- AlN(10-10) with 1 ML of NH$_{2}$ on Al and 1 ML of H on N (1 ML = one per top-layer atom of that element), Mg atom (in C5H5Mg; bonded to 3 C, and to 2 N of the surface) of the adsorbed product of the step N-H* + MgCp2 → N-Mg(C5H5)* + CpH, adsorbate coverage of 1.08 per nm²: r²SCAN+rVV10 (remark: the product may have lower forms) shortest bond length Mg-C 2.30 Å, longest bond length Mg-C 2.53 Å, shortest bond length Mg-N (to the surface) 2.05 Å, longest bond length Mg-N (to the surface) 2.14 Å, height above the adsorbate-free surface's top heavy atom 0.3 Å